DFT results

formula & space group & system & functional & remark & result \\
\hline
Mn3Zn11 & No. 71 & -3% biaxial strain in (001), no Poisson relaxation & r2SCAN & doubtful & total energy per atom referenced to zero strain 19.81 meV per atom; half-trace of the in-plane stress tensor (compression negative) -7.753 GPa \\
LiNO3 & No. 167 & ε = +1.5% along [1-100], all other strain components zero & SevenNet-0+D3(BJ) (machine-learned potential) & - & total energy per atom referenced to zero strain 0.694 meV per atom; σ (uniaxial, tension positive) 1.503 GPa \\
BaCa3Rh6Cu2 & No. 160 & ε = -3.6% along [0001], all other strain components zero & r2SCAN & doubtful & total energy per atom referenced to zero strain 12.84 meV per atom \\
RhCo3Ni2Ga6 & No. 139 & -3% (110) biaxial strain & SevenNet-0 (machine-learned potential) & - & total energy per atom referenced to zero strain 3.098 meV per atom; half-trace of the in-plane stress tensor (compression negative) -1.298 GPa \\
YbPd2Pt & No. 123 & +0.8% (001) biaxial strain & r2SCAN & - & total energy per atom referenced to zero strain 1.145 meV per atom; half-trace of the in-plane stress tensor (compression negative) 1.413 GPa \\
Hg3ZnSTe3 & No. 160 & shear strain of +5.4% between the [11-20] and [0001] directions & Stillinger-Weber (force field) & - & total energy per atom referenced to zero strain 3.916 meV per atom; shear component of the stress tensor 0.764 GPa \\
high quartz (SiO2) & - & under uniaxial strain of +2.4% in the [0001] direction & r2SCAN & - & total energy per atom referenced to zero strain 2.659 meV per atom; σ (uniaxial, tension positive) 2.688 GPa \\
NbCu2CoAl2 & No. 51 & under uniaxial strain of -2% in the [010] direction & PET-MAD-S 1.6 (machine-learned potential) & - & total energy per atom referenced to zero strain 2.247 meV per atom; σ (uniaxial, tension positive) -2.844 GPa \\
face-centered cubic Ru & - & +0.5% (111) biaxial strain & EAM (force field) & - & total energy per atom referenced to zero strain 1.730 meV per atom; half-trace of the in-plane stress tensor (compression negative) 3.902 GPa \\
wolframite-type InNbO4 & - & under uniaxial strain of -1.6% in the [100] direction & r2SCAN & - & total energy per atom referenced to zero strain 1.544 meV per atom; σ (uniaxial, tension positive) -2.289 GPa \\
Hf3Zr3PtSb2 & No. 189 & +2% (0001) biaxial strain & PET-OMat-S (machine-learned potential) & - & total energy per atom referenced to zero strain 7.009 meV per atom; half-trace of the in-plane stress tensor (compression negative) 3.034 GPa \\
Cr3Si-type Mo3Si & - & +3% biaxial strain in (001), no Poisson relaxation & r2SCAN & - & total energy per atom referenced to zero strain 47.42 meV per atom; half-trace of the in-plane stress tensor (compression negative) 16.43 GPa \\
Hg4Zn4SeSTe6 & No. 1 & +1.2% (001) biaxial strain & Stillinger-Weber (force field) & - & total energy per atom referenced to zero strain 2.129 meV per atom; half-trace of the in-plane stress tensor (compression negative) 0.975 GPa \\
anatase TiO2 & - & shear strain of +2.25% between the [001] and [100] directions & MACE-MPA-0 (machine-learned potential) & - & total energy per atom referenced to zero strain 0.988 meV per atom; shear component of the stress tensor 1.193 GPa \\
MgGa2SSe3 & P1 & -1% uniaxial strain along [001] & PBEsol & - & total energy per atom referenced to zero strain 0.421 meV per atom; σ (uniaxial, tension positive) -0.508 GPa \\
AuInGeSe2S2 & No. 5 & under uniaxial strain of -0.8% in the [100] direction & r2SCAN & - & total energy per atom referenced to zero strain 0.488 meV per atom; σ (uniaxial, tension positive) -0.732 GPa \\
Co3Ga & No. 221 & -1% (001) biaxial strain & SevenNet-l3i5 (machine-learned potential) & - & total energy per atom referenced to zero strain 0.742 meV per atom; half-trace of the in-plane stress tensor (compression negative) -1.090 GPa \\
AlB2-type CrB2 & P6/mmm & -1% biaxial strain in the (0001) plane & HSE06 & doubtful & total energy per atom referenced to zero strain 3.716 meV per atom; half-trace of the in-plane stress tensor (compression negative) -7.567 GPa \\
WMo2Ni2 & No. 107 & under uniaxial strain of -2.4% in the [001] direction & PET-MAD-S 1.6 (machine-learned potential) & - & total energy per atom referenced to zero strain 9.132 meV per atom; σ (uniaxial, tension positive) -9.044 GPa \\
delafossite LaCuO2 & R-3m & +3% biaxial strain in the (11-20) plane, other dimensions held & PBEsol & - & total energy per atom referenced to zero strain 24.51 meV per atom; half-trace of the in-plane stress tensor (compression negative) 6.931 GPa \\
P2-NaCoO2 & - & shear strain of +4.5% between the [1-100] and [0001] directions & PBEsol & - & total energy per atom referenced to zero strain 3.554 meV per atom; shear component of the stress tensor 2.662 GPa \\
MgRuIn & No. 38 & -3.6% (001) biaxial strain & r2SCAN & - & total energy per atom referenced to zero strain 34.57 meV per atom; half-trace of the in-plane stress tensor (compression negative) -9.438 GPa \\
ZnSnSb2 & No. 122 & under uniaxial strain of +1.6% in the [110] direction & PET-MAD-S 1.6 (machine-learned potential) & - & total energy per atom referenced to zero strain 1.373 meV per atom; σ (uniaxial, tension positive) 0.940 GPa \\
Pb2ScBiO6 & No. 148 & under uniaxial strain of +0.75% in the [0001] direction & SevenNet-l3i5+D3(BJ) (machine-learned potential) & - & total energy per atom referenced to zero strain 0.334 meV per atom; σ (uniaxial, tension positive) 0.989 GPa \\
Pb4SnSe2Te3 & No. 44 & +4.5% (010) biaxial strain & GFN1-xTB (tight binding) & - & total energy per atom referenced to zero strain 66.54 meV per atom; half-trace of the in-plane stress tensor (compression negative) 5.893 GPa \\
Rh2O3(II)-type Fe2O3 & - & -2.25% biaxial strain in (100), no Poisson relaxation & SevenNet-0 (machine-learned potential) & - & total energy per atom referenced to zero strain 8.146 meV per atom; half-trace of the in-plane stress tensor (compression negative) -5.404 GPa \\
MoPd4 & No. 87 & +1% (001) biaxial strain & MACE-MPA-0 (machine-learned potential) & - & total energy per atom referenced to zero strain 1.773 meV per atom; half-trace of the in-plane stress tensor (compression negative) 1.816 GPa \\
K2ScInO4 & No. 187 & +1% (0001) biaxial strain & PET-OMat-S (machine-learned potential) & - & total energy per atom referenced to zero strain 2.090 meV per atom; half-trace of the in-plane stress tensor (compression negative) 2.262 GPa \\
wurtzite-stannite Cu2CdGeS4 & - & +1% biaxial strain in (010), no Poisson relaxation & r2SCAN & - & total energy per atom referenced to zero strain 1.927 meV per atom; half-trace of the in-plane stress tensor (compression negative) 1.719 GPa \\
Hf2TiVO8 & Pmm2 & +1.6% uniaxial strain along [010], other dimensions held & PET-OMat-S (machine-learned potential) & - & total energy per atom referenced to zero strain 3.109 meV per atom; σ (uniaxial, tension positive) 4.738 GPa \\
Zr4N2O5 & No. 108 & +1% (110) biaxial strain & r2SCAN & - & total energy per atom referenced to zero strain 3.002 meV per atom; half-trace of the in-plane stress tensor (compression negative) 3.903 GPa \\
FeTi2Si2 & No. 71 & shear strain of +1.5% between the [001] and [010] directions & PET-OMat-S (machine-learned potential) & - & total energy per atom referenced to zero strain 1.187 meV per atom; shear component of the stress tensor 1.786 GPa \\